| Formula | System | Functional | Remark | Nuclear quadrupole coupling constant C_Q of ⁶⁷Zn [MHz] |
|---|---|---|---|---|
| a-InGaZnO₄ model prepared by cooling at 270 K/ps | Zn atom (bonded to 3 O; to 4 O without the defect; 2.37 Å from the defect) at an O vacancy (charge +2; the missing O was bonded to 1 Ga and 2 Zn; nearest metals Zn at 2.2 Å, Zn at 2.4 Å, Ga at 2.5 Å, Ga at 2.7 Å and Ga at 2.7 Å) | LAK on r2SCAN geometries | such values missed their lab check; a learned potential made the glass; includes a lasting rearrangement of the glass | 57.7 |